DFT results

formula & case & method & remark & initial-state Ga 1s binding-energy shift (relative to its element's mean in the defect-free film) [eV] & initial-state Ga 1s binding-energy shift (relative to the same atom without the defect) [eV] \\
\hline
amorphous InGaZnO4 of low density (5.24 g/cm³) & Ga atom (with a share of the trapped electrons; neighbours O at 1.88, 1.89 and 1.90 Å; nearest metal Ga at 2.57 Å; 1.6 Å from the defect) at an O vacancy (charge 0; the missing O was bonded to 2 Ga and 2 Zn; nearest metals Ga at 1.5 Å, Ga at 1.6 Å, Zn at 2.5 Å, Zn at 3.3 Å and Zn at 3.6 Å) & r²SCAN & not checked against measurements; a learned potential made the glass; with the core hole its sign may differ & 0.06 & -0.08 \\